DFT results

aqueous equilibrium [Bi(H2O)8]³⁺ ⇌ [Bi(OH)(H2O)5]²⁺ + 2 H2O + H⁺ / ωB97M-V/SMD//B3LYP-D4 with 12 explicit outer waters plus a DLPNO-CCSD(T) correction found without them (remark: the same calculation in ωB97M-V/SMD missed its lab check; the method's mean absolute error on like measurements is 1.9 log units) / pK_a at 25 °C 0.9
aqueous-phase conversion of [ZnCl$_3$(H$_2$O)]⁻ to [ZnCl$_3$(OH)]²⁻ with release of H⁺ / r²SCAN-D4/SMD//B3LYP-D4 with 12 explicit outer waters (remark: the same calculation in ωB97M-V/SMD missed its lab check; the method's mean absolute error on like measurements is 2.6 log units) / pK_a at 25 °C 7.0
deprotonation of aqueous [Ce(H$_2$O)$_8$]³⁺ to give [Ce(OH)(H$_2$O)$_7$]²⁺ and H⁺ / PBE0-D3(BJ)/SMD//B3LYP-D4 with no outer waters and a literature proton hydration energy (remark: the same calculation in ωB97M-V/SMD missed its lab check; the method's mean absolute error on like measurements is 4.1 log units) / pK_a at 25 °C 9.1
aqueous equilibrium [Sc(H2O)7]³⁺ ⇌ [Sc(OH)(H2O)5]²⁺ + H2O + H⁺ / r²SCAN-D4/SMD//B3LYP-D4 with 12 explicit outer waters (remark: the same calculation in ωB97M-V/SMD missed its lab check; the method's mean absolute error on like measurements is 2.6 log units) / pK_a at 25 °C 0.4
aqueous-phase conversion of [WO$_2$(C$_3$H$_2$O$_4$)(OH)(H$_2$O)]⁻ to [WO$_2$(C$_3$H$_2$O$_4$)(OH)$_2$]²⁻ with release of H⁺, ligand, in any protonation state: malonate / r²SCAN-D4/SMD//B3LYP-D4 with 12 explicit outer waters (remark: the same calculation in ωB97M-V/SMD missed its lab check; the method's mean absolute error on like measurements is 2.6 log units) / pK_a at 25 °C 2.4
reaction [Cu(OH)(H₂O)₅]⁺ ⇌ [Cu(OH)₂(H₂O)₃] + H₂O + H⁺ in aqueous solution / ωB97M-V/SMD//B3LYP-D4 with 12 explicit outer waters (remark: this method missed its lab check; the method's mean absolute error on like measurements is 1.6 log units) / pK_a at 25 °C 8.7 / standard reaction free energy ΔG° at 25 °C 49.5 kJ mol⁻¹
the aqueous equilibrium [Pt(H2O)4]²⁺ ⇌ [Pt(OH)(H2O)3]⁺ + H⁺ / PBE0-D3(BJ)/SMD//B3LYP-D4 with no outer waters and a literature proton hydration energy (remark: the same calculation in ωB97M-V/SMD missed its lab check; the method's mean absolute error on like measurements is 4.1 log units) / pK_a at 25 °C -1.1
loss of H⁺ from [VO(C$_2$HO$_4$)(OH)(H$_2$O)$_2$]⁺ to give [VO(C$_2$O$_4$)(OH)(H$_2$O)$_2$] in water, ligand, in any protonation state: oxalate / PBE0-D3(BJ)/SMD//B3LYP-D4 with no outer waters and a literature proton hydration energy (remark: the same calculation in ωB97M-V/SMD missed its lab check; the method's mean absolute error on like measurements is 4.1 log units) / pK_a at 25 °C -10.0
deprotonation of [Fe(C$_6$H$_5$O$_7$)(H$_2$O)$_3$] to [Fe(C$_6$H$_5$O$_7$)(OH)(H$_2$O)$_2$]⁻ and H⁺ in aqueous solution, ligand, in any protonation state: citrate / PBE0-D3(BJ)/SMD//B3LYP-D4 with 12 explicit outer waters (remark: the same calculation in ωB97M-V/SMD missed its lab check; the method's mean absolute error on like measurements is 2.2 log units) / pK_a at 25 °C 2.6
the aqueous equilibrium [Ru(C6H5N3)(H2O)5]³⁺ ⇌ [Ru(C6H5N3)(OH)(H2O)4]²⁺ + H⁺, ligand, in any protonation state: benzotriazole / PBE0-D3(BJ)/SMD//B3LYP-D4 with 12 explicit outer waters (remark: the same calculation in ωB97M-V/SMD missed its lab check; the method's mean absolute error on like measurements is 2.2 log units; a structure keeps a stray imaginary mode) / pK_a at 25 °C -2.7
dissociation of aqueous [HfF(OH)(H$_2$O)$_5$]²⁺ into [HfF(OH)$_2$(H$_2$O)$_4$]⁺ and H⁺ / r²SCAN-D4/SMD//B3LYP-D4 with 12 explicit outer waters (remark: the same calculation in ωB97M-V/SMD missed its lab check; the method's mean absolute error on like measurements is 2.6 log units) / pK_a at 25 °C 2.1
deprotonation of [Zr(OH)$_4$(H$_2$O)$_2$] to [Zr(OH)$_5$(H$_2$O)]⁻ and H⁺ in aqueous solution / r²SCAN-D4/SMD//B3LYP-D4 with no outer waters and a literature proton hydration energy (remark: the same calculation in ωB97M-V/SMD missed its lab check; the method's mean absolute error on like measurements is 4.0 log units) / pK_a at 25 °C 10.6
dissociation of aqueous [Al(C$_4$H$_5$O$_6$)(H$_2$O)$_4$]²⁺ into [Al(C$_4$H$_4$O$_6$)(H$_2$O)$_4$]⁺ and H⁺, ligand, in any protonation state: L-tartrate / DLPNO-CCSD(T)/CBS//B3LYP-D4 plus ωB97M-V/SMD solvation with no outer waters and a literature proton hydration energy (remark: the same calculation in ωB97M-V/SMD missed its lab check; the method's mean absolute error on like measurements is 4.4 log units) / pK_a at 25 °C -4.2
dissociation of C$_4$H$_6$NO$_4$⁻ into H⁺ and C$_4$H$_5$NO$_4$²⁻ in water, ligand, in any protonation state: iminodiacetate / DLPNO-CCSD(T)/CBS//B3LYP-D4 plus ωB97M-V/SMD solvation with no outer waters and a literature proton hydration energy (remark: the same calculation in ωB97M-V/SMD missed its lab check; the method's mean absolute error on like measurements is 3.2 log units) / pK_a at 25 °C 13.3
the aqueous equilibrium [VO2(C3H4O4)(H2O)3]⁺ ⇌ [VO(C3H2O4)(OH)(H2O)2] + H2O + H⁺, ligand, in any protonation state: malonate / LC-ωPBE-D3(BJ)/SMD//B3LYP-D4 with no outer waters and a literature proton hydration energy (remark: the same calculation in ωB97M-V/SMD missed its lab check; the method's mean absolute error on like measurements is 4.1 log units) / pK_a at 25 °C -4.6
aqueous equilibrium [LaF4(H2O)3]⁻ ⇌ [LaF4(OH)]²⁻ + 2 H2O + H⁺ / PBE0-D3(BJ)/SMD//B3LYP-D4 with no outer waters and a literature proton hydration energy (remark: the same calculation in ωB97M-V/SMD missed its lab check; the method's mean absolute error on like measurements is 4.1 log units) / pK_a at 25 °C 16.1
dissociation of aqueous [Ni(NH$_3$)$_2$(H$_2$O)$_4$]²⁺ into [Ni(NH$_3$)$_2$(OH)(H$_2$O)$_3$]⁺ and H⁺ / r²SCAN-D4/SMD//B3LYP-D4 with 12 explicit outer waters (remark: the same calculation in ωB97M-V/SMD missed its lab check; the method's mean absolute error on like measurements is 2.6 log units) / pK_a at 25 °C 4.9
the aqueous equilibrium [Cu(C2H8N2)(H2O)]⁺ ⇌ [Cu(C2H8N2)(OH)] + H⁺, ligand, in any protonation state: ethylenediamine / ωB97M-V/SMD//B3LYP-D4 with no outer waters and a literature proton hydration energy (remark: this method missed its lab check; the method's mean absolute error on like measurements is 4.1 log units) / pK_a at 25 °C 10.6 / standard reaction free energy ΔG° at 25 °C 60.6 kJ mol⁻¹
dissociation of aqueous CH$_6$N⁺ into H⁺ and CH$_5$N, ligand, in any protonation state: methylamine / ωB97M-V/SMD//B3LYP-D4 with 12 explicit outer waters (remark: the method's mean absolute error on like measurements is 1.1 log units) / pK_a at 25 °C 9.9 / standard reaction free energy ΔG° at 25 °C 56.4 kJ mol⁻¹
deprotonation of aqueous [V(H$_2$O)$_6$]³⁺ to give [V(OH)(H$_2$O)$_5$]²⁺ and H⁺ / ωB97M-V/C-PCM//B3LYP-D4 with no outer waters and a literature proton hydration energy (remark: the same calculation in ωB97M-V/SMD missed its lab check) / pK_a at 25 °C -14.8
loss of H⁺ and 2 H$_2$O from [La(OH)$_3$(H$_2$O)$_4$] to form [La(OH)$_4$(H$_2$O)]⁻ in water / r²SCAN-D4/SMD//B3LYP-D4 with no outer waters and a literature proton hydration energy (remark: the same calculation in ωB97M-V/SMD missed its lab check; the method's mean absolute error on like measurements is 4.0 log units) / pK_a at 25 °C 12.8
loss of H⁺ and H$_2$O from [Al(C$_2$H$_5$NO$_2$)(OH)(H$_2$O)$_4$]²⁺ to give [Al(C$_2$H$_4$NO$_2$)(OH)(H$_2$O)$_3$]⁺ in aqueous solution, ligand, in any protonation state: glycinate / r²SCAN-D4/SMD//B3LYP-D4 with 12 explicit outer waters (remark: the same calculation in ωB97M-V/SMD missed its lab check; the method's mean absolute error on like measurements is 2.6 log units) / pK_a at 25 °C 1.5
deprotonation of [Mn(OH)$_3$(H$_2$O)$_3$] to [Mn(OH)$_4$(H$_2$O)$_2$]⁻ and H⁺ in aqueous solution / r²SCAN-D4/SMD//B3LYP-D4 with 12 explicit outer waters (remark: the same calculation in ωB97M-V/SMD missed its lab check; the method's mean absolute error on like measurements is 2.6 log units) / pK_a at 25 °C 5.0
deprotonation of [NbO(C$_3$H$_2$O$_4$)(OH)(H$_2$O)$_2$] to [NbO(C$_3$H$_2$O$_4$)(OH)$_2$(H$_2$O)]⁻ and H⁺ in aqueous solution, ligand, in any protonation state: malonate / ωB97M-V/SMD//B3LYP-D4 with 12 explicit outer waters plus a DLPNO-CCSD(T) correction found without them (remark: the same calculation in ωB97M-V/SMD missed its lab check; the method's mean absolute error on like measurements is 1.9 log units) / pK_a at 25 °C 1.8